[HSE06 on r2SCAN geometries] amorphous indium gallium zinc oxide with an atomic ratio of In:Ga:Zn = 2:1:3, O atom (bonded to 2 In, 1 Ga and 1 Zn; 3.07 Å from the defect) at an O vacancy holding one H (charge +1; as H on metal; the missing O was bonded to 2 In and 2 Zn; nearest metals Zn at 2.0 Å, In at 2.3 Å, In at 2.3 Å, Zn at 3.0 Å and Zn at 3.1 Å) (remark: such values missed their lab check; a learned potential made the glass): ¹⁷O QCC (C_Q) = -2.94 MHz
[r2SCAN meta-GGA] amorphous Ga-Zn oxide (Ga:Zn = 5:1), O atom (bonded to 3 Ga; 2.77 Å from the defect) (the higher in coupling of 2 such) at an O vacancy holding one H (charge +1; as H on metal; the missing O was bonded to 2 Ga and 1 Zn; nearest metals Ga at 2.0 Å, Ga at 2.0 Å, Zn at 2.6 Å, Ga at 3.1 Å and Ga at 3.3 Å) (remark: such values missed their lab check; a learned potential made the glass): ¹⁷O QCC (C_Q) = 6.17 MHz, asymmetry parameter η of the electric field gradient tensor = 0.13
[LAK on r2SCAN geometries] amorphous Ga-Zn-O with Ga:Zn = 1:1, O atom (bonded to 2 Ga and 2 Zn; 3.16 Å from the defect) at interstitial H (charge -1; as a hydroxyl; nearest metals Ga at 2.5 Å, Zn at 2.6 Å, Zn at 2.7 Å, Ga at 2.7 Å and Ga at 3.6 Å) (remark: such values missed their lab check; a learned potential made the glass; metals trap two of the electrons; includes a lasting rearrangement of the glass; the sign means little, as η is near 1): ¹⁷O QCC (C_Q) = -1.79 MHz
[r2SCAN meta-GGA] amorphous In-Ga-Zn oxide (In:Ga:Zn = 10:1:1), O atom (bonded to 4 In; 3.47 Å from the defect) at interstitial H (charge +1; as a hydroxyl; nearest metals In at 2.4 Å, In at 2.6 Å, In at 2.7 Å, In at 2.8 Å and In at 3.1 Å) (remark: such values missed their lab check; a learned potential made the glass; the sign means little, as η is near 1): ¹⁷O QCC (C_Q) = 1.35 MHz, asymmetry parameter η of the electric field gradient tensor = 0.92
[HSE06 on r2SCAN geometries] amorphous indium gallium zinc oxide with an atomic ratio of In:Ga:Zn = 3:2:1, O atom (bonded to 2 In and 2 Ga; 3.03 Å from the defect) at an O vacancy holding two H (charge +2; as one H on metal and a hydroxyl; the missing O was bonded to 1 In, 1 Ga and 1 Zn; nearest metals Zn at 1.9 Å, Ga at 1.9 Å, In at 2.3 Å, Ga at 3.3 Å and In at 3.7 Å) (remark: such values missed their lab check; a learned potential made the glass): ¹⁷O QCC (C_Q) = 3.16 MHz
[HSE06 on r2SCAN geometries] amorphous indium gallium zinc oxide with an atomic ratio of In:Ga:Zn = 1:3:2, O atom (bonded to 2 In and 1 Ga at 1.85 to 2.16 Å), no defects, quench #8 (remark: such values missed their lab check; a learned potential made the glass): ¹⁷O QCC (C_Q) = 5.13 MHz
[LAK on r2SCAN geometries] amorphous In-Zn-O with In:Zn = 1:1, O atom (bonded to 3 In and 1 Zn; 2.49 Å from the defect) at interstitial H (charge -1; as a hydroxyl; nearest metals In at 2.5 Å, In at 2.7 Å, In at 2.8 Å, In at 2.8 Å and In at 3.1 Å) (remark: such values missed their lab check; a learned potential made the glass; it may ionize in a larger cell; metals trap two of the electrons, and in HSE06 such forms are almost never as stable as charge +1): ¹⁷O QCC (C_Q) = -1.66 MHz
[HSE06 on r2SCAN geometries] amorphous InGaZnO4 with a low mass density of 5.24 g cm⁻³, O atom (bonded to 2 Ga and 1 Zn; 2.69 Å from the defect) at an O vacancy with one H 3.1 Å away (charge -1; as H on metal; the missing O was bonded to 1 In, 2 Ga and 1 Zn; the metals nearest to the vacant site are Zn at 1.6 Å, In at 2.0 Å, Ga at 2.3 Å, In at 3.2 Å and Ga at 3.4 Å) (remark: such values missed their lab check; a learned potential made the glass; it may ionize in a larger cell; metals trap two of the electrons, and in HSE06 such forms are almost never as stable as charge +1): ¹⁷O QCC (C_Q) = 4.85 MHz